Au adatom on a freestanding h-BN monolayer by HSE (remark: not checked against measurements) -> ΔHf(q = 0) vs fcc Au 2.87 eV
ordered Hf0.5Zr0.5O2 (Pc, monoclinic), (Si(Hf)–Vac(O)) defect complex, polar orthorhombic phase, Hf and Zr in alternate (001) planes, charge 0, on the O site with 2 Hf at 2.04 to 2.13 Å and 1 Zr at 2.17 Å by r²SCAN (remark: such values missed their lab check) -> O 1s binding energy shift from the defect-free crystal in the initial-state approximation, for one atom 3.2 Å from the defect centre (lower value of 2 site types at this distance) -0.75 eV, initial-state O 1s core-level binding energy shift relative to the pristine crystal for an atom 3.2 Å from the defect center (higher value of 2 inequivalent site types at that distance) -0.48 eV, O 1s binding energy shift from the defect-free crystal in the initial-state approximation, for one atom 3.5 Å from the defect centre (lower value of 2 site types at this distance) -0.04 eV, initial-state O 1s core-level binding energy shift relative to the pristine crystal for an atom 3.5 Å from the defect center (higher value of 2 inequivalent site types at that distance) 0.35 eV, O 1s binding energy shift from the defect-free crystal in the initial-state approximation, for one atom 3.6 Å from the defect centre (lower value of 2 site types at this distance) 0.01 eV, initial-state O 1s core-level binding energy shift relative to the pristine crystal for an atom 3.6 Å from the defect center (higher value of 2 inequivalent site types at that distance) 0.09 eV
AsH3/Ge(100) adsorption system, bare p(2×2) substrate with buckled dimers, coverage 0.78 per nm², intact by r²SCAN+rVV10 (remark: at best metastable, as a reacted form is lower in r2SCAN+rVV10) -> minimum As-Ge distance between adsorbate As and surface Ge 2.53 angstrom, maximum change in As–H bond length upon adsorption -0.014 angstrom
I atom transfer from adsorbed SiI2N(CH3)2 to the Si-terminated NbSi2(10-12) surface, leaving SiIN(CH3)2* by optB88-vdW//rev-vdW-DF2 (remark: not checked against measurements) -> reaction energy for separately adsorbed reactants and products -0.66 eV
hydrolysis of the Si–O bond in SiH2(OSiH3)–OSiH3 (hydrogen silsesquioxane cluster model) in water, 3 further explicit waters, in pure water, associative path by DLPNO-CCSD(T)/CBS//B3LYP-D4 plus ωB97M-V/SMD solvation (remark: this method missed its lab check; in ωB97M-V/SMD it lies below a neighboring minimum, so is no barrier from that side) -> ΔG(isolated reactants → TS3) at 25 °C with Si-O bond breaking and H transfer in TS3 79.0 kJ mol⁻¹
polar orthorhombic HfO2 (space group 29) with cation-site La at 6.25% and compensating O vacancies on 1.56% of the O sublattice, (001) film at +1% biaxial strain, one quasi-random Hf30La2O63 cell, single domain, axis 1 the long one and 3 along the polarization as counted from fluorite by DFT-LDA (remark: not checked against measurements) -> second-order elastic constant C11 350 GPa, second-order elastic constant C22 372 GPa, second-order elastic constant C33 359 GPa, second-order elastic constant C23 125 GPa, second-order elastic constant C13 113 GPa, second-order elastic constant C12 132 GPa
reaction Si2H4⁺(g) → Si2H3(g) + H⁺(g), parent molecule: disilene by ωB97M-V//ωB97X-D3(BJ) (remark: not checked against measurements) -> energy change on dissociation at 0 K 8.89 eV
A15 V3Si (Pm-3n) by RPBE//rev-vdW-DF2 -> enthalpy of formation at 298 K (harmonic approximation) -0.453 eV atom⁻¹
CH3I on Mo/N-terminated β-Mo2N(001) by detailed balance with unit sticking on rev-vdW-DF2 (remark: this method missed its lab check on binding energies) -> log10 of the thermal desorption rate constant k_des in s⁻¹ at 200 °C 3.2, log10 of the thermal desorption rate constant k_des in s⁻¹ at 300 °C 5.2, log10 of the thermal desorption rate constant k_des in s⁻¹ at 400 °C 6.5
interstitial H in amorphous In-Ga-Zn oxide (In:Ga:Zn = 2:1:3) by HSE (remark: a learned potential made the glass; not checked against measurements; the RPA puts such levels lower in energy) -> standard deviation across samples of the (+1/-1) charge transition level, using the most stable site for each charge state (hydride only for charge -1) 0.11 eV
the gas-phase dissociative electron attachment e⁻ + CHF2I → CF2I⁻ + H by PBE0-D3(BJ)//ωB97X-D3(BJ) (remark: not checked against measurements) -> thermodynamic threshold energy at 0 K 1.74 eV
silanol-terminated SiO2 (α-cristobalite, (101) face) with 4.9 single ≡Si–OH sites per nm², Ta atom (in Cl3HOTa; bonded to O and 3 Cl, and to 2 O of the surface) of the adsorbed product of the step O-TaCl4* + H2O → O-TaCl3(OH)* + HCl (earlier: TaCl5 binds at O-H and loses Cl as HCl), coverage 0.61 per nm² by PBEsol ΔSCF on r²SCAN+rVV10 geometries (remark: not checked against measurements; the product may have lower forms; less sure for a transition metal in a compound) -> Ta 4f7/2 XPS peak shift in binding energy, referenced to Ta with 5 bonded Cl neighbours in TaCl5 vapour -0.67 eV
gaseous WO, name: tungsten monoxide by binary-encounter-Bethe (BEB) theory on Hartree-Fock orbitals with an ωB97M-V threshold (remark: not checked against measurements; Hartree-Fock's electronic state may differ from DFT's; a ground state's spin is unsure) -> ⟨σ_ion v⟩ for Maxwellian electrons at kT_e = 2 eV 4.9e-16 m³/s, ⟨σ_ion v⟩ for Maxwellian electrons at kT_e = 3 eV 2.8e-15 m³/s, ⟨σ_ion v⟩ for Maxwellian electrons at kT_e = 5 eV 1.4e-14 m³/s, ⟨σ_ion v⟩ for Maxwellian electrons at kT_e = 10 eV 5.6e-14 m³/s
amorphous Si3N4 with 4.3×10¹⁴ cm⁻² NH2 and 4.3×10¹⁴ cm⁻² NH, reaction Mo(CO)6 → MoC6O6(NH2)* (in which the surface's Si-N bond parts, with what it took from the surface in brackets) at a full inhibitor layer of butyltrihydroxysilane (bound by Si(nBu)(OH)3 + NH2* → SiC4H11O3* + NH3; 3.4 per nm²), less one molecule per cell,, 1.16 nm² cell, gas at 10 Pa by transition-state theory on ωB97M-V//r²SCAN+rVV10 (remark: not checked against measurements; its edge-sharing tetrahedra may be unusually reactive; one patch of a glass that a learned potential made; the product can fall back, so it assumes a further step that takes 1 s; the reference layer relaxed to a lower form; the slab has a lower form; with estimated vibrations) -> lg(r_net / s⁻¹) per site, competing pathways excluded, T = 150 °C -20.1, lg(r_net / s⁻¹) per site, competing pathways excluded, T = 250 °C -17.5, lg(r_net / s⁻¹) per site, competing pathways excluded, T = 350 °C -16.8
pair of neutral Y and Te atoms in vacuum, lowest electronic state found, relative to the separate atoms by scalar-relativistic r²SCAN (remark: not checked against measurements) -> interaction potential at an internuclear distance of 0.35 Å 8064.4 eV, interaction potential at an internuclear distance of 0.4 Å 5540.5 eV, interaction potential at an internuclear distance of 0.45 Å 3949.8 eV, interaction potential at an internuclear distance of 0.5 Å 2922.8 eV, interaction potential at an internuclear distance of 0.6 Å 1698.8 eV, interaction potential at an internuclear distance of 0.7 Å 1009.8 eV
hydrogen interstitial (H_i) in amorphous In-Ga oxide with In:Ga = 1:5, 180-atom sample no. 5, Fermi level at the conduction band minimum, against ½H2 by HSE (remark: a learned potential made the glass; not checked against measurements; includes a lasting rearrangement of the glass) -> defect formation energy at the lowest-energy site (q = -1, OH beside two trapped electrons) 0.30 eV